Task: estimate the PBEsol result for orthorhombic AsSc2Se [#59].
Answer: E_form -1.60 eV per atom

Q: What does r²SCAN give for orthorhombic GeSn3Te4 [#69]?
A: The V/N is 30.9 Å^3/atom.